V_O with 2 added F near the a-SiO2/a-InGaZnO4 interface, 1.2 angstroms inside the InGaZnO4 (amorphous) from interface 2 by HSE06 (remark: one site in one model; includes a wider rearrangement of the stack; a lower structure may be missing; not checked against measurements) => binding energy (positive if bound) relative to 2 separate atoms of interstitial F 5.1 Å into the amorphous InGaZnO4 (Fermi level at the VBM of amorphous InGaZnO4) -2.81 eV, binding energy (positive if bound) relative to 2 separate atoms of interstitial F 5.1 Å into the amorphous InGaZnO4 (Fermi level at mid-gap of amorphous InGaZnO4) 2.44 eV